Calculated properties

* 15R-silicon carbide in #160, -1.6% uniaxial strain along [11-20]: non-SCC DFTB (tight binding) lowest q = 0 optical phonon frequency ν_opt (minus sign if imaginary) 173.2 cm-1
* Al₅N₂PAs₂ in #160, at 4 GPa: r²SCAN lowest q = 0 optical phonon frequency ν_opt (minus sign if imaginary) 56.22 cm-1
* V₃PtN in #221: BEEF-vdW lowest q = 0 optical phonon frequency ν_opt (minus sign if imaginary) 145.0 cm-1
* Cd₄ZnSeTe₄ in #119, -2.25% biaxial strain in the (001) plane, other dimensions held: Stillinger-Weber (force field) lowest q = 0 optical phonon frequency ν_opt (minus sign if imaginary) 41.37 cm-1
* aluminum chloride (AlCl₃) in #148, at 3 GPa: rVV10 lowest q = 0 optical phonon frequency ν_opt (minus sign if imaginary) 127.1 cm-1
* Pd₃S₂ in #155: HISS lowest q = 0 optical phonon frequency ν_opt (minus sign if imaginary) 113.2 cm-1
* Ba₄SiGeO₈ in #31, at 4 GPa: PET-OMat-S (machine-learned potential) lowest q = 0 optical phonon frequency ν_opt (minus sign if imaginary) 45.17 cm-1
* AlZn₃ in #221, on the lattice of AlPd3: PET-OMat-S (machine-learned potential) lowest q = 0 optical phonon frequency ν_opt (minus sign if imaginary) 114.5 cm-1
* Hf₃TiAl₂C₂ in #156: PBEsol lowest q = 0 optical phonon frequency ν_opt (minus sign if imaginary) 58.60 cm-1, phonon-limited in-plane resistivity ρ_ab at 300 K 10.49 micro-ohm cm, 300 K lattice-scattering resistivity along c 42.56 micro-ohm cm, λ 0.191, electron mean free path at 300 K 12.94 nm
* Ga₃AlAs₂Sb₂ in #156, -3% biaxial strain in the (11-20) plane: r²SCAN lowest q = 0 optical phonon frequency ν_opt (minus sign if imaginary) 34.52 cm-1
* Na₂ZnSiSe₄ in #121: PBEsol lowest q = 0 optical phonon frequency ν_opt (minus sign if imaginary) 75.31 cm-1, mean electronic dielectric constant ε_∞ 6.440, n_avg (long-wavelength limit, mean over directions) 2.538, optical birefringence (extraordinary minus ordinary) 0.337
* C15 NbCr2 in Fd-3m, +1.2% uniaxial strain along [110]: r²SCAN lowest q = 0 optical phonon frequency ν_opt (minus sign if imaginary) 193.5 cm-1
* MoN₂F₄ in #2: r²SCAN+rVV10 lowest q = 0 optical phonon frequency ν_opt (minus sign if imaginary) 24.68 cm-1
* AuGaTe2 in P1, +1% biaxial strain in the (001) plane: PET-OMat-S+D3(BJ) (machine-learned potential) lowest q = 0 optical phonon frequency ν_opt (minus sign if imaginary) 26.49 cm-1
* Ag₂ScBO₄ in #82: PBEsol lowest q = 0 optical phonon frequency ν_opt (minus sign if imaginary) 58.35 cm-1
* GePb₂ in #156: PBEsol lowest q = 0 optical phonon frequency ν_opt (minus sign if imaginary) 12.93 cm-1
* TlGeSbBr₆ in #149: PBEsol lowest q = 0 optical phonon frequency ν_opt (minus sign if imaginary) 14.92 cm-1, mean electronic dielectric constant ε_∞ 5.297, n_avg (long-wavelength limit, mean over directions) 2.302
* Sc₂Ge₂S₇ in #12: MACE-MPA-0 (machine-learned potential) lowest q = 0 optical phonon frequency ν_opt (minus sign if imaginary) -181.7 cm-1
* Be₂Si₂P₃Sb in #5: HSE06 lowest q = 0 optical phonon frequency ν_opt (minus sign if imaginary) 142.0 cm-1
* Pb₂SnSSe₂ in #164, +2% biaxial strain in the (10-10) plane: BEEF-vdW lowest q = 0 optical phonon frequency ν_opt (minus sign if imaginary) -56.18 cm-1
* ZnSnAsSb in R3m: SevenNet-l3i5 (machine-learned potential) lowest q = 0 optical phonon frequency ν_opt (minus sign if imaginary) 36.19 cm-1
* Ta₂Si₃C₄Ge in #160, at 6 GPa: r²SCAN lowest q = 0 optical phonon frequency ν_opt (minus sign if imaginary) 51.79 cm-1
* ZnLaYAl in #216: PET-MAD-S 1.6 (machine-learned potential) lowest q = 0 optical phonon frequency ν_opt (minus sign if imaginary) 102.2 cm-1
* CrTiSi3C5 in P3m1, +1% biaxial strain in the (0001) plane, other dimensions held: r²SCAN lowest q = 0 optical phonon frequency ν_opt (minus sign if imaginary) 93.37 cm-1